[PBEsol] LaInZnSn (Pmmm): frequency of the lowest Γ-point optical mode (negative values denote imaginary frequencies) = 47.86 1/cm
[r2SCAN+D3(BJ)] 3R-WS2 (R3m), +2.25% shear strain between [11-20] and [0001]: frequency of the lowest Γ-point optical mode (negative values denote imaginary frequencies) = 299.2 1/cm
[WC] F6GaSb (R-3), on the lattice of SbAlF6: frequency of the lowest Γ-point optical mode (negative values denote imaginary frequencies) = 101.6 1/cm
[MACE-MPA-0 (machine-learned potential)] GeV7 (Pm-3): frequency of the lowest Γ-point optical mode (negative values denote imaginary frequencies) = 108.1 1/cm
[GFN1-xTB (tight binding)] C4Si3Zr (P-4m2): frequency of the lowest Γ-point optical mode (negative values denote imaginary frequencies) = 97.60 1/cm
[PET-OMAD-S (machine-learned potential)] Pb3SeSn2Te4 (I4mm), +1.2% uniaxial strain along [100]: frequency of the lowest Γ-point optical mode (negative values denote imaginary frequencies) = -28.89 1/cm
[PBEsol] Cd2ZnS2Te (Imm2): frequency of the lowest Γ-point optical mode (negative values denote imaginary frequencies) = 43.14 1/cm, average κ_L at 300 K = 6.263 W/(m K), κ_l,avg (300 K, no isotope scattering) = 6.451 W/(m K)
[r2SCAN] AuLiO2Te2Y2 (P-4m2), +2.4% uniaxial strain along [100]: frequency of the lowest Γ-point optical mode (negative values denote imaginary frequencies) = 25.59 1/cm
[PBEsol] C3HfNb2 (P-3m1): frequency of the lowest Γ-point optical mode (negative values denote imaginary frequencies) = 96.52 1/cm
[r2SCAN] NPtTa3 (Pm-3m): frequency of the lowest Γ-point optical mode (negative values denote imaginary frequencies) = 87.26 1/cm
[MACE-MPA-0 (machine-learned potential)] PbLa2SnO6 (R3): frequency of the lowest Γ-point optical mode (negative values denote imaginary frequencies) = 80.29 1/cm
[SOGGA11] Tl3TaTe4 (I-43m): frequency of the lowest Γ-point optical mode (negative values denote imaginary frequencies) = -50.62 1/cm
[PBEsol] CoPtSi2 (Pmn21): frequency of the lowest Γ-point optical mode (negative values denote imaginary frequencies) = 87.39 1/cm, λ = 0.257, mean free path of electrons at 300 K = 9.323 nm
[r2SCAN] BeSe2Zn (I-42d), +4.5% shear strain between [110] and [001]: frequency of the lowest Γ-point optical mode (negative values denote imaginary frequencies) = 90.34 1/cm, average electronic part of the relative permittivity = 6.012, isotropically averaged refractive index n(λ → ∞) = 2.452
[PET-OMat-S (machine-learned potential)] AgCaCdLa (P4mm): frequency of the lowest Γ-point optical mode (negative values denote imaginary frequencies) = 70.60 1/cm
[CHGNet 0.3.0 (machine-learned potential)] Ni2Ga2Sn (P-3m1), -1.5% biaxial strain in the (0001) plane: frequency of the lowest Γ-point optical mode (negative values denote imaginary frequencies) = -28.92 1/cm
[PET-MAD-S 1.6 (machine-learned potential)] HgS4TeZn4 (R3m): frequency of the lowest Γ-point optical mode (negative values denote imaginary frequencies) = 26.58 1/cm
[SevenNet-l3i5 (machine-learned potential)] CoAgTe4 (P2/m), at 1.5 GPa: frequency of the lowest Γ-point optical mode (negative values denote imaginary frequencies) = 47.56 1/cm
[PBEsol] Al2CuYZn (I4mm): frequency of the lowest Γ-point optical mode (negative values denote imaginary frequencies) = 119.5 1/cm
[HSE06] Al2P4SiZn (I-42m), on the lattice of ZnGa2SiP4: frequency of the lowest Γ-point optical mode (negative values denote imaginary frequencies) = 122.0 1/cm
[r2SCAN] AlGaSe4Y6 (C2/m), +0.5% biaxial strain in the (001) plane: frequency of the lowest Γ-point optical mode (negative values denote imaginary frequencies) = 85.92 1/cm
[PBEsol] orthorhombic CsPbBr3 (Pnma), -0.8% uniaxial strain along [010]: frequency of the lowest Γ-point optical mode (negative values denote imaginary frequencies) = 18.66 1/cm, average electronic part of the relative permittivity = 4.092, isotropically averaged refractive index n(λ → ∞) = 2.023
[r2SCAN] O5Pd3Sr2 (Cmmm): frequency of the lowest Γ-point optical mode (negative values denote imaginary frequencies) = -142.4 1/cm
[PBEsol] AsMnOSc (P4/nmm), +1% biaxial strain in the (001) plane, other dimensions held: frequency of the lowest Γ-point optical mode (negative values denote imaginary frequencies) = 69.89 1/cm